{"formula": "the reaction Ru(C6H6)(tmm)* + O* → Ru(tmm)* + cyclo[CH(O)CHCHCHCHCH]* on Ru(0001)", "case": "tmm: trimethylenemethane", "xc": "harmonic transition-state theory on rev-vdW-DF2", "remark": "this method missed its lab check on barriers; only an estimate, as no saddle converged", "log10 of the forward rate constant in s⁻¹ (200 °C, per site at unit coverages)": -3.0, "log10 of the forward rate constant in s⁻¹ (300 °C, per site at unit coverages)": -0.4, "log10 of the forward rate constant in s⁻¹ (400 °C, per site at unit coverages)": 1.5, "log10 of the backward rate constant in s⁻¹ (300 °C, per site at unit coverages)": -12.6}
{"formula": "hfac ligand loss from Rh(hfac)(CO)2* to give Rh(CO)2* and hfac* on Rh(111)", "case": "hfac: hexafluoroacetylacetonate", "xc": "harmonic transition-state theory on r²SCAN+rVV10//rev-vdW-DF2", "remark": "the same calculation in rev-vdW-DF2 missed its lab check on barriers; the slab's lower magnetic state isn't used", "log10 of the forward rate constant in s⁻¹ (200 °C)": 3.7, "log10 of the forward rate constant in s⁻¹ (300 °C)": 5.3, "log10 of the forward rate constant in s⁻¹ (400 °C)": 6.4, "log10 of the backward rate constant in s⁻¹ (300 °C, per site at unit coverages)": 6.1, "log10 of the reaction probability per collision from the gas (300 °C)": 0.0}